First-principles data

compound & symmetry & theory & remark & result \\
\hline
Ni4Pd3Pt2 & C2/m & r²SCAN & metallic, and in good metals electrons carry most of the heat & bulk over shear modulus 2.52; longitudinal sound speed 4.77 km/s; transverse sound speed 2.43 km/s; mean sound speed 2.72 km/s; Debye temperature 342 K; minimum lattice thermal conductivity 0.95 W/(m K) \\
Ru$_{2}$Y$_{3}$Ge & No. 123 & r²SCAN & - & colour CIELAB (L*) 77; colour CIELAB (a*) 2; colour CIELAB (b*) 8; colour CIELAB (C*) 9 \\
V$_{7}$Ti & No. 166 & r²SCAN & - & field gradient Vzz (Ti) 0.72 ×10²¹ V/m²; field gradient's asymmetry (Ti) 0.00; quadrupole coupling size (Ti) 4.28 MHz; highest NQR line (Ti) 0.918 MHz \\
CuRhNiTi & No. 47 & r²SCAN & - & unscreened plasma energy of free electrons 2.70 eV; least unscreened plasma energy over polarisations 2.42 eV; sunlight absorbed by an opaque piece 37 %; daylight through a 10 nm film 7 %; width of hyperbolic range 0.00 eV; mean interband ε2 from 800 to 2500 nm 27 \\
Pb$_{3}$Se$_{2}$O$_{6}$I$_{2}$ & No. 15 & r²SCAN & - & electrons per atom (filled shells, I 5p) 5.4; band centre from the valence band top (filled shells, I 5p) -0.98 eV; electrons per atom (filled shells, O 2p) 4.9; band centre from the valence band top (filled shells, O 2p) -3.05 eV \\
PbAu$_{2}$P$_{2}$ & No. 63 & r²SCAN & - & absorption of a small sphere in water (400 to 700 nm) 19 μm²/μm³; absorption of a small sphere in water (700 to 1350 nm) 7.6 μm²/μm³ \\
Ti3Nb2Mo2 & C2/m & r²SCAN & - & bulk modulus 162 GPa \\
Sc$_{3}$MnK$_{4}$Te$_{8}$ & No. 166 & r²SCAN+rVV10 & - & site moments (Mn) 4.24 μB \\
Pt$_{9}$NiZr$_{2}$ & No. 123 & r²SCAN & - & states at the Fermi level 0.64 per eV per atom \\
Ir$_{3}$RuY$_{2}$P$_{4}$ & No. 115 & r²SCAN & - & states at the Fermi level 0.35 per eV per atom \\
NiSr$_{2}$H$_{6}$ & No. 64 & r²SCAN & - & volume 11.2 Å³ per atom \\
Tc$_{2}$SrBa$_{2}$N$_{6}$ & No. 12 & r²SCAN & - & hole mass (along b) 1.1 m_e; hole mass (at 2° from a) 8.4 m_e; hole mass (at 2° from the normal to the ab plane) 21 m_e \\
InSr$_{2}$NaCl$_{6}$ & No. 146 & r²SCAN+rVV10 & - & quadrupole coupling size (In) 50.2 MHz; highest NQR line (In) 8.37 MHz \\
GaRh$_{2}$Nb$_{2}$Sb & No. 122 & r²SCAN+SOC & - & r2SCAN gap with the coupling 0.51 eV \\
PdIn10S10 & Pbam & r²SCAN+rVV10 & - & hole mass (along b) 1.4 m_e; hole mass (along a) 1.4 m_e; hole mass (along c) 2.0 m_e \\
HfMgLa$_{2}$O$_{6}$ & No. 148 & r²SCAN & - & energy above hull 18 meV/atom; cohesive energy 6.91 eV/atom; density 7.33 g/cm³; formation energy with spin-orbit coupling -3.616 eV/atom \\